First-principles data

YbPb (P4/mmm), (110) surface, 10.0 Å film / GGA-PBEsol / WF: 3.21 eV
Pd$_3$Sb$_2$ (Ibam), (010) slab, 5.4 Å film / GGA-PBEsol / WF: 4.35 eV
CaIrP (I4$_1$md), (100) slab, 8.3 Å film / r2SCAN+SOC / WF: 3.27 eV
Ag$_3$AlAu$_4$ (P4/mmm), (110) slab, 10.5 Å film / HSE / WF: 4.50 eV